{"compound": "V_O near the orthorhombic Hf0.5Zr0.5O2(100)/amorphous SiO2 interface", "system": "5.7 Å into orthorhombic Hf0.5Zr0.5O2 from interface 2, site bonded to 2 Hf + 1 Zr", "method": "TASK", "remark": "one site in one model; a metastable level in HSE06; the defect moves or rebonds away from this site; a nearby site is lower; a lower state of another sort isn't counted; the same calculation in HSE06 missed its lab check", "ε(+2/+1) above the valence band of orthorhombic-phase Hf0.5Zr0.5O2 [eV]": 4.76}